Simulation summary

HCOOH* → HCO* + OH* on Ir(100) by harmonic transition-state theory on optB88-vdW//rev-vdW-DF2 (remark: the same calculation in rev-vdW-DF2 missed its lab check on barriers) → log10 of the forward rate constant in s⁻¹ (200 °C) 9.6, log10 of the forward rate constant in s⁻¹ (300 °C) 9.9, log10 of the forward rate constant in s⁻¹ (400 °C) 10.2, log10 of the backward rate constant in s⁻¹ (300 °C, per site at unit coverages) 5.1, log10 of the reaction probability per collision from the gas (300 °C) -0.1
reaction Rh(cod)(Cp)* → Rh(Cp)* + cod* on Rh(211) precovered with 1.1 (Cp) per nm², 1.78 nm² cell, cod: 1,5-cyclooctadiene by harmonic transition-state theory on RPBE//rev-vdW-DF2 (remark: an adsorbate's ring lies on the surface, and has nearly left its metal; DFT didn't follow the whole path; may be too fast, as any rise to the separated fragments isn't counted; the reactant is unbound in this method, so this means little) → log10 of the forward rate constant in s⁻¹ (200 °C) 12.8, log10 of the forward rate constant in s⁻¹ (300 °C) 13.0, log10 of the forward rate constant in s⁻¹ (400 °C) 13.1